First-principles data

According to r2SCAN, Ni₃Au₂Ga₂ (R3̄m) (remark: without LO-TO splitting) has a highest Γ-point phonon frequency of 257 cm-1.
At the rev-vdW-DF2 level, VNbO₅ (P4/nmm) (remark: doubtful) shows a CBM effective mass of 1.51 m₀.
At the MACE-MPA-0 (machine-learned potential) level, Tl₂LiCrH₆ (P3̄m1) shows a G_VRH of 4.41 GPa, a VRH-averaged elastic modulus E of 10.62 GPa, a C11 of 21.62 GPa, a C12 of 7.87 GPa, a C13 of -9.57 GPa and a C33 of 33.55 GPa.
According to r2SCAN, Y₄Pd₂ZnGa (R3̄m) (at the lattice parameters of Y₄Cu₂ZnGa) has a C33 of 130.9 GPa, a C44 of 28.92 GPa, a Poisson's ratio (Hill) of 0.336, a longitudinal acoustic velocity (polycrystalline average) of 4.361 km/s, a transverse sound velocity vt of the polycrystalline aggregate of 2.167 km/s and an elastic Debye temperature θD of 258.8 K.